DFT results

GaSb-I | r2SCAN | d(Sb–Ga) for the 4 closest Ga atoms 2.66 angstrom | longitudinal force constant Φ<sub>L</sub>(Sb–Ga) for the 4 Ga atoms nearest to Sb 5.1 eV/Å²